Simulation summary

An In atom (bonded to 6 O at 2.05 to 2.54 Å) in a-InGaZnO4 model prepared by cooling at 270 K/ps (pristine, quenched model 4) was studied in HSE06 on r²SCAN geometries (remark: such values missed their lab check, which had only other elements; a learned potential made the glass), where its ¹¹⁵In C_Q equals 136 MHz.